1. TiSeS4 (P2/m), -2.4% biaxial strain in the (100) plane: r2SCAN+D3(BJ) strong-absorption onset (α = 10 μm⁻¹) 1.145 eV, reflectance R at λ = 589 nm 34.35 %, n at 589 nm 3.000, extinction coefficient k at 589 nm 1.510, n at 193 nm 0.885, extinction coefficient k at 193 nm 2.178
2. ZnMgGeO4 (Cm, monoclinic), keeping the MgZnHfO4 lattice: HSE06 (remark: doubtful: a control may not isolate what it is meant to, or may not be quite as described) strong-absorption onset (α = 10 μm⁻¹) 4.198 eV, reflectance R at λ = 589 nm 9.180 %, n at 589 nm 1.869, extinction coefficient k at 589 nm 0.000, n at 193 nm 2.035, extinction coefficient k at 193 nm 0.314
3. Mg2Ge3ZnO6 (Pm, monoclinic), keeping the Mg2Sn3ZnO6 lattice: HSE06 strong-absorption onset (α = 10 μm⁻¹) 3.309 eV, reflectance R at λ = 589 nm 15.12 %, n at 589 nm 2.272, extinction coefficient k at 589 nm 0.003, n at 193 nm 1.997, extinction coefficient k at 193 nm 0.963
4. Zn3BeSe2Te2 (Pmm2, orthorhombic): r2SCAN strong-absorption onset (α = 10 μm⁻¹) 2.971 eV, reflectance R at λ = 589 nm 24.66 %, n at 589 nm 2.971, extinction coefficient k at 589 nm 0.053, n at 193 nm 1.849, extinction coefficient k at 193 nm 2.387